Q: What does r2SCAN+rVV10 give for tetragonal TlHo3As4O16 [#115] (remark: 4f moments left out)?
A: The net magnetization is 0.0 μ_B/atom.

Q: What does r²SCAN give for Y6Sc13Pt45 [R3m] (remark: the magnetic order is undecided)?
A: The net magnetization is 0.0 μ_B/atom.

Q: What does r²SCAN give for a (110) slab of tetragonal GaY5S4 [#87]?
A: The surface energy per unit area is 0.9 J/m².

Task: estimate the r²SCAN result for rhombohedral TiZr3N4 [#166].
Answer: net magnetization 0.0 μ_B/atom

Task: estimate the RPBE result for a (010) slab of orthorhombic Sn2IrCa [#63] (remark: on (010), C next to Ca, H to Ca and Sn).
Answer: RPBE activation energy for CH4 dissociation from the gas phase 1.78 eV, RPBE transition-state energy for CH4 dissociation 1.78 eV and final-state energy EFS for CH4 dissociation (adjacent fragments, RPBE) 1.58 eV

Task: estimate the r²SCAN result for trigonal Ta2ScC3 [#164].
Answer: density 10.67 g/cm³, E_hull (compound itself excluded from the hull) 21 meV per atom, energy of cohesion 7.94 eV per atom and Fermi-level density of states 0.24 per eV per atom

Task: estimate the HSE06 result for rhombohedral TiHgO3 [#148].
Answer: calculated smallest direct gap 3.05 eV and calculated band gap in the presence of spin-orbit coupling 2.96 eV

Task: estimate the r2SCAN+rVV10 result for a (001) slab of monoclinic TiZr3Ba8Se2S14 [#12].
Answer: electron affinity (semilocal DFT) 4.02 eV and semilocal IP 4.63 eV